compound  case  functional  solution energy of Se relative to its pure element [eV]  E_sol(Se) at the solubility limit [eV]  ΔV per Se atom [Å³]
tetragonal Nb4N3  dilute Se dopant  r2SCAN  1.24  2.68  7.7